Q: What does DFT (PBEsol) give for rhombohedral YInSSe (space group R3m)?
A: The orientationally averaged effective hole mass (harmonic average) is 0.266 mₑ, the GH is 19.42 GPa, the E_VRH is 49.79 GPa, the elastic stiffness constant C11 is 68.77 GPa and the elastic stiffness constant C12 is 22.17 GPa.

Q: What does DFT (PBEsol) give for Na2SnGeBr6 (space group R3)?
A: The orientationally averaged effective hole mass (harmonic average) is 0.335 mₑ, the GH is 5.29 GPa, the E_VRH is 14.17 GPa, the elastic stiffness constant C11 is 18.83 GPa and the elastic stiffness constant C12 is 11.45 GPa.

Task: estimate the hybrid DFT (HSE06) result for rhombohedral PbSnSSe (space group R3m) (remark: doubtful: the gap is so narrow that the bands may be inverted).
Answer: orientationally averaged effective hole mass (harmonic average) 0.089 mₑ

Task: estimate the TASK result for tetragonal Sr₃La₂O₆ (space group I4/mmm) (remark: doubtful).
Answer: orientationally averaged effective hole mass (harmonic average) 1.524 mₑ

Task: estimate the DFT (PBEsol) result for ZnAl4Sb4S (space group R3m).
Answer: orientationally averaged effective hole mass (harmonic average) 0.185 mₑ

Q: What does mTASK give for Ag2HgCl2Br2 (space group C2)?
A: The orientationally averaged effective hole mass (harmonic average) is 1.888 mₑ.

Q: What does DFT (PBEsol) give for tetragonal ordered Na₀.₅Li₀.₅GaTe₂ (space group I4̄)?
A: The orientationally averaged effective hole mass (harmonic average) is 0.393 mₑ, the GH is 7.87 GPa, the E_VRH is 21.46 GPa, the elastic stiffness constant C11 is 41.88 GPa and the elastic stiffness constant C12 is 20.13 GPa.

Task: estimate the r2SCAN+D4 result for trigonal ordered Mg₀.₅Cd₀.₅HOCl (space group P3m1).
Answer: orientationally averaged effective hole mass (harmonic average) 1.235 mₑ

Q: What does r2SCAN+D4 give for tetragonal ordered Mg₀.₄Cd₀.₂Zn₀.₄Te (space group I4̄m2)?
A: The orientationally averaged effective hole mass (harmonic average) is 0.355 mₑ.

Task: estimate the DFT (PBEsol) result for rhombohedral ordered Sc₀.₆In₀.₂Al₀.₂N (space group R3m).
Answer: orientationally averaged effective hole mass (harmonic average) 0.638 mₑ, GH 131.0 GPa, E_VRH 326.1 GPa, elastic stiffness constant C11 413.4 GPa and elastic stiffness constant C12 128.5 GPa

Q: What does hybrid DFT (HSE06) give for rhombohedral CsAg₂YCl₆ (space group R3̄) (remark: doubtful)?
A: The orientationally averaged effective hole mass (harmonic average) is 3.012 mₑ.

Q: What does hybrid DFT (HSE06) give for rhombohedral Cu₂TiBr₆ (space group R3̄) (remark: doubtful)?
A: The orientationally averaged effective hole mass (harmonic average) is 0.862 mₑ.